* reaction CH3C(O)CHC(CH2)O* → CH3C(O)CHCCH2* + O* on Si-terminated IrSi(011) (axes b < a < c) precovered with 2.5 OH per nm², periodic surface cell of 1.57 square nanometres: r2SCAN+rVV10//rev-vdW-DF2 (remark: the same calculation in rev-vdW-DF2 missed its lab check on clean surfaces' barriers) activation barrier from the adsorbed reactant 1.42 eV, reverse activation barrier from the separately adsorbed products 0.80 eV, energy of the transition state less that on the clean surface, both relative to the gas -0.05 eV
* reaction (CH3)2NNH2* → N(CH3)2* + NH2* on Mo(110) precovered with 1.1 PhMe per nm², periodic surface cell of 1.75 square nanometres: optB88-vdW//rev-vdW-DF2 (remark: the same calculation in rev-vdW-DF2 missed its lab check on clean surfaces' barriers) activation barrier from the adsorbed reactant 0.26 eV
* the reaction (CH3)2NNH2* → N(CH3)2* + NH2* on Ir(111) precovered with 1.9 (MeCp) per nm², 1.61 nm² cell: optB88-vdW//rev-vdW-DF2 (remark: the same calculation in rev-vdW-DF2 missed its lab check on clean surfaces' barriers) activation barrier from the adsorbed reactant 0.29 eV
* NH2* dissociation to NH* + H* over Si-precovered, Si-terminated tetragonal MoSi2(112) (16.9 adatoms/nm²), periodic surface cell of 1.24 square nanometres: rev-vdW-DF2 (remark: this method missed its lab check on clean surfaces' barriers; the surface itself rearranges; the layer rearranges into a lower form than its reference; the layer has a lower arrangement that the search missed; counts from the reactant's rearranged layer) activation barrier from the adsorbed reactant 1.21 eV
* reaction Ti(N(CH3)2)2Cl2* → Ti(N(CH3)2)2Cl* + Cl* on Al-terminated Al3Ti(110) precovered with 8.6 C per nm², periodic surface cell of 1.4 square nanometres: optB88-vdW//rev-vdW-DF2 (remark: the same calculation in rev-vdW-DF2 missed its lab check on clean surfaces' barriers; the surface itself rearranges; the layer rearranges into a lower form than its reference; it may split as it lands; the layer has a lower arrangement that the search missed; the barrier may be too high, as the path starts above the reactants' lowest state; counts from the reactant's rearranged layer; may include a further rebuilding of the surface; the barrier may be too low, as DFT didn't follow the whole path) activation barrier from the adsorbed reactant 0.57 eV
* the reaction Ni(iPr-amd)2* → Ni(iPr-amd)* + iPr-amd* on Ni/Si-terminated NiSi(111) precovered with 3.9 Cl per nm², 1.54 nm² cell, iPr-amd: N,N'-diisopropylacetamidinate: rev-vdW-DF2 (remark: this method missed its lab check on clean surfaces' barriers; the surface itself rearranges; the layer rearranges into a higher form than its reference, and a lower one may exist; an adsorbed state may be short-lived; the saddle has no imaginary mode on a rigid slab; the search may have missed a lower arrangement of the layer) activation barrier from the adsorbed reactant 0.37 eV
* reaction Hf(HN(CH3)2)(N(CH3)2)(NH2)* → Hf(N(CH3)2)(NH2)* + HN(CH3)2* on Hf/N-terminated HfN(100): optB88-vdW//rev-vdW-DF2 (remark: the same calculation in rev-vdW-DF2 missed its lab check; the barrier may be too low, as DFT didn't follow the whole path) activation barrier from the adsorbed reactant 0.61 eV
* reaction Ru(C2H5)Cp(CO)2* → Ru(cyclo[CCHCHCHCH])(C2H5)(CO)2* + H* on Ru(10-15) precovered with 1.8 (Cp) per nm², periodic surface cell of 1.69 square nanometres: RPBE//rev-vdW-DF2 activation barrier from the adsorbed reactant 1.01 eV, energy of the transition state relative to the gas-phase reactant 0.47 eV